Computed values

| Crystal | System | Method | Remark | C_Q(⁶⁷Zn) [MHz] |
|---|---|---|---|---|
| non-crystalline InGaZnO4 formed by cooling at 270 kelvin per picosecond | Zn atom (bonded to 4 O; 3.07 Å from the defect) at an O vacancy (charge +2; the missing O was bonded to 2 In and 2 Zn; nearest metals In at 2.2 Å, In at 2.4 Å, Zn at 2.7 Å, Zn at 2.9 Å and Zn at 3.1 Å) | LAK on r2SCAN geometries | such values missed their lab check; a learned potential made the glass | 28.6 |